DFT results

With harmonic transition-state theory on rev-vdW-DF2, we obtain for Co(CH₂CHCH₂)(CO)* → Co(CO)* + CH₂CHCH₂* on Co(0001) (remark: this method missed its lab check on barriers; a ligand is bound by another atom than usual; DFT didn't follow the whole path) a log10 kb (s⁻¹ per site, unit coverages) at 300 °C of 8.4.
With r2SCAN on HSE06 geometries, we obtain for a pair made of a Zn atom occupying an Al lattice site and a F atom occupying an O lattice site (ZnAl–FO) in alpha-Al₂O₃ (charge +1, spin 1/2, about C1 symmetry, nucleus: Al with 6 O at 1.83 to 1.99 Å, 1.91 Å from the atom with the most spin) a ²⁷Al quadrupolar coupling constant of -2.55 MHz and a ∫(ρ↑ − ρ↓) dV over the atom's Voronoi cell of -0.006 electrons.